Computed values

| Crystal | Case | Theory | Nearest-neighbour Mn–Ni spacing (minimum) [Å] | Nearest-neighbour Mn–Al spacing (minimum) [Å] | Additional expansion perpendicular to the boundary plane vs. the clean boundary [Å] | m_Mn, magnetic moment of the Mn solute [μB] |
|---|---|---|---|---|---|---|
| Mn on the Al site at the Σ3 (112)[1-10] symmetric tilt grain boundary of CsCl-type NiAl | with 2.49 solute atoms per square nanometre | r²SCAN | 2.49 | 2.54 | 0.01 | 3.65 |